According to PBEsol, CoNi3 (space group Cmmm) ((001) in-plane biaxial strain of +2%, no out-of-plane cell relaxation) has a density of states within about 0.2 eV of the Fermi level of 1.397 states/eV per atom, a mean Fermi velocity of 2.478 10⁵ m/s, a spin polarisation near the Fermi level of -77.75 %, a largest spin moment on one atom of 1.801 μB, an energy relative to the unstrained cell of 12.74 meV/atom and a mean in-plane stress, positive in tension of 9.990 GPa. When unstrained CoNi3 (Fm-3m) is measured, the ordered moment is 1.9 μB (for Co, neutron diffraction). At the HSEsol level, MgZn2S2Se (space group P3m1) (under 4 GPa) shows a computed smallest direct gap of 2.928 eV. According to SCAN, Mn2STe (space group R-3m) has a largest spin moment on one atom of 4.041 μB. At the HSE06 level, PbGe3Se4 (space group Cm) (under biaxial strain of -2% in the (010) plane) shows a computed smallest direct gap of 0.459 eV. At the MS2 level, InGe2SbTe5 (space group P3m1) shows a computed band gap of 0.23 eV. At the r²SCAN level, YAlO3 (space group R32) (+2% biaxial strain in the (0001) plane, other dimensions held) shows an energy relative to the unstrained cell of 12.78 meV/atom and a mean in-plane stress, positive in tension of 9.064 GPa. At the GFN1-xTB (tight binding) level, a 2D form of NbS2 (biaxial in-plane strain ε = +3%) (remark: without LO-TO splitting) shows a highest zone-center phonon of 312 cm-1. At the PBEsol level, HgPb2Sn (space group Cm) (under 3 GPa) shows a volume of 26.1 Å³/atom. At the PBE+D3(BJ) level, LuScO2Br2 (space group P4mm) shows a volume of 18.6 Å³/atom. According to r²SCAN, TiGeO4 (space group F-43m) (remark: doubtful: two programs disagree under PBEsol) has a mean distance to the nearest neighbour of 1.746 Å. According to LDA, Au5Pd (space group R32) has a volume of 16.4 Å³/atom. According to r²SCAN, HfMoV2O8 (space group P2) (remark: doubtful: it includes the strain energy of another functional's geometry) has a formation energy of -2.68 eV/atom.